{"compound": "delta-vanadium nitride", "method": "r²SCAN+rVV10//rev-vdW-DF2", "remark": "has imaginary modes; only collinear orders in a small cell were searched", "net magnetisation per formula unit [μ_B]": 0.48, "maximum local magnetic moment [μ_B]": 0.45}
{"compound": "aluminum nitride", "space_group": "P63mc", "system": "WZ, (11-20)[0001] shear loading, other σij = 0", "method": "r2SCAN meta-GGA", "remark": "past the first instability in r2SCAN", "smallest aluminum–nitrogen separation at maximum stress between atoms that were neighbours at zero strain [Å]": 1.86, "length of the longest original Al–N bond at the stress maximum [Å]": 1.99}